First-principles data

crystal & space group & case & functional & e²qQ/h for ⁶⁹Ga [MHz] & N↑ − N↓ in the atom's Voronoi cell [electrons] \\
\hline
IGZO & P2/m & defect pair of a silicon atom occupying a gallium lattice site and a zinc-on-gallium antisite defect, Ga and Zn ordered in rows, charge +1, spin 1/2, about C1 symmetry, nucleus: Ga with 5 O at 1.85 to 2.14 Å, 1.94 Å from the atom with the most spin & r2SCAN on HSE06 geometries & 13.8 & -0.009 \\